Compound; Space group; Functional; Intrinsic σ/τ along the a axis at 600 K [×10¹⁸ per Ω m s]; Intrinsic σ/τ along the a axis at 900 K [×10¹⁸ per Ω m s]; σb/τ (undoped, 600 K) [×10¹⁸ per Ω m s]; σb/τ (undoped, 900 K) [×10¹⁸ per Ω m s]; σc/τ (undoped, 600 K) [×10¹⁸ per Ω m s]; σc/τ (undoped, 900 K) [×10¹⁸ per Ω m s]
Cd3ZnO4; Cmmm; HSE06+SOC; 0.00093; 0.036; 0.0011; 0.041; 0.00092; 0.036